{"compound": "amorphous InGaZnO4", "system": "O atom (bonded to 1 In, 1 Ga and 1 Zn; 2.70 Å from the defect) at an O vacancy holding one H (charge +1; as H on metal; the missing O was bonded to 1 In, 2 Ga and 1 Zn; nearest metals Ga at 1.8 Å, Zn at 2.1 Å, In at 2.3 Å, Ga at 2.3 Å and Ga at 3.4 Å)", "method": "r2SCAN", "remark": "such values missed their lab check; a learned potential made the glass; the sign means little, as η is near 1", "quadrupole coupling C_Q of ¹⁷O [MHz]": 4.12, "field-gradient asymmetry η": 0.90}